PbFeCo<sub>2</sub> in Fm-3m; r2SCAN meta-GGA; calculated density: 11.28 g/cc; energy relative to competing phases: 405 meV atom⁻¹; cohesive energy: 3.94 eV per atom; DOS at E<sub>F</sub>: 0.15 per eV per atom